{"formula": "ZrCl4/Si(100) adsorption system, bare p(2×2) substrate with buckled dimers", "case": "not dissociated, surface concentration 0.85E14 cm-2", "xc": "r2SCAN+rVV10", "remark": "this method missed its lab check; partly dissociated, with a bond stretched by over 18%; at best metastable, as a reacted form is lower in r2SCAN+rVV10", "Ead (negative values indicate attraction to the surface) [eV]": -1.82}
{"formula": "adsorbed SiH3Cl on Mo(110)", "xc": "RPBE//rev-vdW-DF2", "remark": "the same calculation in rev-vdW-DF2 missed its lab check; some starts fell apart, so it may be short-lived", "adsorption energy, with more negative values meaning stronger binding [eV]": -1.82, "formation energy E_f with respect to gaseous SiH4, HCl and H2 [eV]": -2.50}
{"formula": "TaF5 adsorbed on hydroxylated α-quartz SiO2(0001) with 9.7 geminal OH groups per nm²", "case": "not dissociated, surface concentration 0.70E14 cm-2", "xc": "ωB97M-V//r2SCAN+rVV10", "remark": "the same calculation in r2SCAN+rVV10 missed its lab check; counts from the monomer, though the vapour can be largely dimers", "Ead (negative values indicate attraction to the surface) [eV]": -1.24}
{"formula": "SiH4 on the chlorinated monoclinic HfO2 (-111) surface (Cl: 2.3 terminal, 6.9 bridging per nm²)", "case": "not dissociated, surface concentration 0.76E14 cm-2", "xc": "HSE06-D3//r2SCAN+rVV10", "remark": "not checked against measurements", "Ead (negative values indicate attraction to the surface) [eV]": -0.27}
{"formula": "SiH(CH3)3 adsorbed on Ru(0001)", "xc": "optB88-vdW//rev-vdW-DF2", "remark": "the same calculation in rev-vdW-DF2 missed its lab check", "adsorption energy, with more negative values meaning stronger binding [eV]": -0.51, "formation energy E_f with respect to gaseous CH4, SiH4 and H2 [eV]": 0.17}
{"formula": "SiMe3(NMe2) adsorbed on β-Si3N4(0001) with 6.0 OH and 6.0 NH per nm²", "case": "not dissociated, surface concentration 0.67E14 cm-2", "xc": "ωB97M-V//r2SCAN+rVV10", "remark": "not checked against measurements; the surface is metastable, as it has a lower form", "Ead (negative values indicate attraction to the surface) [eV]": -0.90}
{"formula": "SiO(ads) on RhAl(110) with Al/Rh termination", "xc": "r2SCAN+rVV10//rev-vdW-DF2", "remark": "the same calculation in rev-vdW-DF2 missed its lab check", "adsorption energy, with more negative values meaning stronger binding [eV]": -3.18, "formation energy E_f with respect to gaseous H2O, SiH4 and H2 [eV]": -1.42}
{"formula": "SiHCl3 adsorbed on hydroxylated bixbyite Y2O3(111), with 3.1 bridging OH per nm²", "case": "coverage 0.52 per nm², intact", "xc": "rev-vdW-DF2//r2SCAN+rVV10", "remark": "not checked against measurements; at best metastable, as a reacted form is lower in r2SCAN+rVV10", "Ead (negative values indicate attraction to the surface) [eV]": -1.88}
{"formula": "Mo(C6H6)2 adsorbate on non-crystalline Al2O3 with an areal density of 7.2 OH groups per nm²", "case": "not dissociated, surface concentration 0.90E14 cm-2", "xc": "rev-vdW-DF2//r2SCAN+rVV10", "remark": "not checked against measurements; one small patch, and a learned potential made the glass; the surface is metastable, as it has a lower form", "Ead (negative values indicate attraction to the surface) [eV]": -0.81}
{"formula": "MeOH adsorbed on fluorinated rutile TiO2(110), with 5.2 terminal F and 5.2 bridging F per nm²", "case": "not dissociated, surface concentration 0.87E14 cm-2", "xc": "HSE06-D3//r2SCAN+rVV10", "remark": "not checked against measurements; depends on the slab's thickness; the surface is metastable, as it has a lower form", "Ead (negative values indicate attraction to the surface) [eV]": -0.48}
{"formula": "adsorbed Al(C2H5)3 on the Al/Ni-terminated (110) surface of NiAl at a cyclopentadienyl precoverage of 3.0 nm⁻²", "case": "1.64 nm² of surface per periodic cell", "xc": "rev-vdW-DF2", "remark": "this method missed its lab check on clean surfaces", "adsorption energy, with more negative values meaning stronger binding [eV]": -0.94}
{"formula": "TiCl4 on the unhydroxylated, clean rutile SnO2(110) slab", "case": "not dissociated, surface concentration 0.78E14 cm-2", "xc": "RPA@PBEsol//r2SCAN+rVV10", "remark": "not checked against measurements; partly dissociated, with a bond stretched by over 18%; depends on the slab's thickness; at best metastable, as a reacted form is lower in r2SCAN+rVV10", "Ead (negative values indicate attraction to the surface) [eV]": -1.82}